Simulation summary

We ran LAK on r2SCAN geometries on an H atom (neighbours In at 1.78 Å (which has 5 O), In at 2.36 Å (5 O); nearest O at 2.54 and 2.67 Å) at an O vacancy with one H 3.6 Å away (charge -1; as H on metal; the missing O was bonded to 3 In and 1 Ga; the metals nearest to the vacant site are Ga at 1.3 Å, In at 1.7 Å, In at 2.6 Å, In at 2.6 Å and In at 3.7 Å) in In-Ga-O in the amorphous phase (In:Ga at. ratio 3:1) (remark: such values missed their lab check, which had only other elements; a learned potential made the glass; metals trap two of the electrons, and in HSE06 such forms are almost never as stable as charge +1) and found that its quadrupole coupling C_Q of ²H is 0.058 MHz and its field-gradient asymmetry η is 0.09.